ωB97X-D3(BJ) run on gaseous TiCl3(OtBu)⁺, doublet, cation of: (tert-butoxo)trichlorotitanium (remark: the ion is at best metastable) finished: center-to-ligand d_min(Ti–Cl) = 2.129 angstrom, maximum Ti–Cl distance (central atom to ligand) = 2.142 angstrom, internuclear separation R(Ti–O) = 1.885 angstrom, smallest angle between two Ti–Cl bonds at the same Ti atom = 111 °, maximum Cl-Ti-Cl angle = 112 °, narrowest Cl–Ti–O angle = 105 °
ωB97X-D3(BJ) run on gaseous TiCl4(PH3)⁺, doublet, in loosely held pieces, cation of: tetrachloro(phosphine)titanium (remark: DFT may falsely share the charge between the ion's pieces) finished: minimum Ti-Cl distance = 2.118 angstrom, internuclear separation R(Ti–P) = 3.787 angstrom
ωB97X-D3(BJ) run on gaseous TiCl4(AsH3)⁺, doublet, cation of: (arsine)tetrachlorotitanium finished: center-to-ligand d_min(Ti–Cl) = 2.115 angstrom, maximum Ti–Cl distance (central atom to ligand) = 2.177 angstrom, internuclear separation R(Ti–As) = 3.103 angstrom, narrowest As–Ti–Cl angle = 69 °, maximum bond angle θ(As-Ti-Cl) = 180 °, smallest angle between two Ti–Cl bonds at the same Ti atom = 108 °